{"formula": "aminated m-HfO2(001) with 3.8 bridging NH2/nm² and 3.8 bridging OH/nm²", "case": "reaction HfCl4 → HfCl3* + Cl*, supercell area 1.06 nm², p_gas = 10 Pa", "xc": "transition-state theory on HSE06-D3(BJ)//r²SCAN+rVV10", "remark": "r2SCAN+rVV10 missed its lab check on sticking probabilities; a lower path may exist; the product can fall back, so it assumes a further step that takes 1 s; the slab has a lower form; with estimated vibrations", "log10 of the net rate per site in s⁻¹, ignoring competing reactions (150 °C)": -7.7, "log10 of the net rate per site in s⁻¹, ignoring competing reactions (250 °C)": -5.4, "log10 of the net rate per site in s⁻¹, ignoring competing reactions (350 °C)": -4.6, "log10 of the net rate per site in s⁻¹, ignoring competing reactions (450 °C)": -4.0}
{"formula": "pristine TiN(100)", "case": "reaction Ru(tmm)(CO)3 → Ru(tmm)(CO)2* + CO* (Ru(tmm)(CO)3 = tricarbonyl(trimethylenemethane)ruthenium) at a full inhibitor layer of pinacolborane (bound by HBpin → HBpin*; 2.2 per nm²), less one molecule per cell,, supercell area 1.78 nm², p_gas = 10 Pa", "xc": "transition-state theory on r²SCAN+rVV10", "remark": "not checked against measurements; an unconfirmed saddle; its electronic state is in doubt; the inhibitors move aside, over an unknown barrier; the product can fall back, so it assumes a further step that takes 1 s; with estimated vibrations", "log10 of the net rate per site in s⁻¹, ignoring competing reactions (150 °C)": 4.2, "log10 of the net rate per site in s⁻¹, ignoring competing reactions (250 °C)": 1.9, "log10 of the net rate per site in s⁻¹, ignoring competing reactions (350 °C)": -0.6}
{"formula": "clean Cu(111)", "case": "reaction SiH3(NSi2H6) → SiH3* + NSi2H6* at a full inhibitor layer of aniline (bound by aniline → C6H6N* + ½ H2; 5.4 per nm²), supercell area 1.48 nm², p_gas = 10 Pa", "xc": "transition-state theory on r²SCAN+rVV10", "remark": "not checked against measurements; from a constrained structure, not a true saddle; the final products' energy is unknown; the top may be a constrained point on the way into the layer; with estimated vibrations", "log10 of the net rate per site in s⁻¹, ignoring competing reactions (150 °C)": -53.4, "log10 of the net rate per site in s⁻¹, ignoring competing reactions (250 °C)": -43.2, "log10 of the net rate per site in s⁻¹, ignoring competing reactions (350 °C)": -36.3}
{"formula": "methylated amorphous SiO2 (a model of SiOCH), with 2.8 Si-CH3 and 1.4 OH per nm²", "case": "reaction O-H* + Ru(acac)3 → O-Ru(acac)2* + Hacac (Ru(acac)3 = tris(acetylacetonato)ruthenium) at a full inhibitor layer of (dimethylamino)trimethylsilane (bound by SiMe3(NMe2) + H* → SiC3H9* + C2H7N; 0.7 per nm²), 1.45 nm² cell, gas at 10 Pa", "xc": "transition-state theory on r²SCAN+rVV10", "remark": "not checked against measurements; an unconfirmed saddle; crowded by its periodic images; one patch of a glass that a learned potential made; the separated products may be too high; the slab may have a lower form; with estimated vibrations", "log10 of the net rate per site in s⁻¹, ignoring competing reactions (150 °C)": -14.3, "log10 of the net rate per site in s⁻¹, ignoring competing reactions (250 °C)": -11.8, "log10 of the net rate per site in s⁻¹, ignoring competing reactions (350 °C)": -10.6}
{"formula": "clean W(110)", "case": "reaction [C8H17O3P]H* + HfCl4 → [C8H17O3P]HfCl3* + HCl at a full inhibitor layer of octylphosphonic acid (bound by OctPO3H2 → PC8H18O3* + ½ H2; 5.4 per nm²), less one molecule per cell,, supercell area 1.48 nm², p_gas = 10 Pa", "xc": "transition-state theory on r²SCAN+rVV10", "remark": "not checked against measurements; from a constrained structure, not a true saddle; the final products' energy is unknown; the reference layer relaxed to a lower form; the top may be a constrained point on the way into the layer; with estimated vibrations", "log10 of the net rate per site in s⁻¹, ignoring competing reactions (150 °C)": -32.4, "log10 of the net rate per site in s⁻¹, ignoring competing reactions (250 °C)": -26.4, "log10 of the net rate per site in s⁻¹, ignoring competing reactions (350 °C)": -22.3}
{"formula": "clean Ru(0001)", "case": "reaction Ru(tmm)(CO)3 → Ru(tmm)(CO)3* (between the inhibitors; Ru(tmm)(CO)3 = tricarbonyl(trimethylenemethane)ruthenium) at a full inhibitor layer of (dimethylamino)dimethyl(octyl)silane (bound by SiMe2(nOct)(NMe2) → SiC12H28N* + ½ H2; 1.9 per nm²), less one molecule per cell,, supercell area 1.57 nm², p_gas = 10 Pa", "xc": "transition-state theory on optB88-vdW//r²SCAN+rVV10", "remark": "not checked against measurements; from a constrained structure, not a true saddle; the reference layer relaxed to a lower form; the top may be a constrained point on the way into the layer; with estimated vibrations", "log10 of the net rate per site in s⁻¹, ignoring competing reactions (150 °C)": 0.0, "log10 of the net rate per site in s⁻¹, ignoring competing reactions (250 °C)": -0.2, "log10 of the net rate per site in s⁻¹, ignoring competing reactions (350 °C)": -0.2}
{"formula": "bare Ge(100) in the p(2×2) buckled-dimer reconstruction", "case": "reaction PH2(tBu) → PH(tBu)* + H* (PH2(tBu) = (tert-butyl)phosphine), supercell area 1.28 nm², p_gas = 10 Pa", "xc": "transition-state theory on HSE06-D3(BJ)//r²SCAN+rVV10", "remark": "r2SCAN+rVV10 missed its lab check on sticking probabilities; a lower path may exist; the product can fall back, so it assumes a further step that takes 1 s", "log10 of the net rate per site in s⁻¹, ignoring competing reactions (150 °C)": 1.6, "log10 of the net rate per site in s⁻¹, ignoring competing reactions (250 °C)": 1.7, "log10 of the net rate per site in s⁻¹, ignoring competing reactions (350 °C)": 1.1, "log10 of the net rate per site in s⁻¹, ignoring competing reactions (450 °C)": -0.6}
{"formula": "amorphous Al2O3 with 7.2 OH per nm²", "case": "reaction C4H7O2* + H2 → nPrCOOH + H* at a full inhibitor layer of butanoic acid (bound by nPrCOOH + OH* → C4H7O2* + H2O; 4.5 per nm²), 1.11 nm² cell, gas at 10 Pa", "xc": "transition-state theory on rev-vdW-DF2//r²SCAN+rVV10", "remark": "r2SCAN+rVV10 missed its lab check on layers' densities and losses; a higher saddle may lie on the way; one patch of a glass that a learned potential made; the loss may only thin the layer; the reference surface relaxed to a lower form; the slab has a lower form", "log10 of the net rate per site in s⁻¹, ignoring competing reactions (150 °C)": -19.8, "log10 of the net rate per site in s⁻¹, ignoring competing reactions (250 °C)": -15.5, "log10 of the net rate per site in s⁻¹, ignoring competing reactions (350 °C)": -12.6, "log10 of the net rate per site in s⁻¹, ignoring competing reactions (450 °C)": -10.4}